Computed values

We ran LDA on trigonal TaSnS₃Se [#156] and found that its electronic density of states near the Fermi level (within about 0.2 eV) is 0.452 states/eV per atom.
We ran PBE on tetragonal Cd₃STe₂ [#139] and found that its electronic density of states near the Fermi level (within about 0.2 eV) is 0.236 states/eV per atom.